According to DFT-PBEsol, rhombohedral RbLaO2 (R-3m, No. 166) (at the lattice parameters of KLaO2) has an average nearest-neighbor distance of 2.536 Å and an average distance from the Rb site to its 6 nearest neighbors of 2.879 Å.
According to PET-MAD-S 1.6 (machine-learned potential), Rh3Ge2 (P-3m1) has a bulk modulus of 183 GPa.
According to DFT (LDA), CsSbCl6 (R-3) (-2.4% biaxial strain in the (0001) plane) has a volume of 25.6 A^3/atom.
At the PET-OMAD-S (machine-learned potential) level, monoclinic Cd3BiBr2Cl (Pm, No. 6) shows an arithmetic mean of the Voigt and Reuss shear moduli of 7.49 GPa, an E_VRH of 19.62 GPa, a Hill-averaged Poisson ratio of 0.309, a polycrystalline longitudinal elastic wave velocity v_l of 2.402 km s⁻¹, an aggregate shear-wave velocity V_S of 1.262 km s⁻¹ and a Debye temperature derived from elastic moduli of 125.7 K.
At the PET-OMat-S (machine-learned potential) level, hexagonal HfNiGe (P6_3mc, No. 186) shows a volume of 15.7 A^3/atom.
According to PET-OMat-S (machine-learned potential), orthorhombic Ti3CoIr2Al6 (Cmmm, No. 65) has an arithmetic mean of the Voigt and Reuss shear moduli of 81.62 GPa, an E_VRH of 204.5 GPa, a largest normal-mode wavenumber at the simulation cell's Brillouin-zone center of 357.5 cm^-1, a TiCoAl2–TiIrAl2 mixing energy (P4/mmm endmembers as reference) of 3.126 meV per atom, a Hill-averaged Poisson ratio of 0.253 and a polycrystalline longitudinal elastic wave velocity v_l of 5.927 km s⁻¹.
According to DFT-r2SCAN, cubic Rh2CuPb (Fm-3m, No. 225) has a theoretical bandgap energy of 0.00 eV.
According to DFT-r2SCAN, orthorhombic ordered SnSb0.5As2.5 (Fmm2, No. 42) has a theoretical bandgap energy of 0.00 eV.
At the DFT-PBEsol level, Ti3Co2In3 (P-62m) (on the lattice of Zr3Co2In3) shows a lowest optical phonon frequency at Γ (imaginary shown as negative) of 42.23 cm^-1.
At the DFT-r2SCAN level, Ga2Al2BP5 (R3m) (+1% biaxial strain in the (10-10) plane) (remark: doubtful) shows a relative permittivity ε_r (electronic contribution, averaged over directions) of 8.745 and a zero-frequency electronic refractive index (directional average) of 2.957.
At the DFT-r2SCAN level, Cs3Ag3Sb2 (R-3m) shows a theoretical minimum direct band gap of 1.707 eV.
At the DFT (LDA) level, tetragonal Mg2LaY3 (P4/mmm, No. 123) shows a density of states N(E) averaged over approximately E_F ± 0.4 eV of 1.216 states/eV per atom.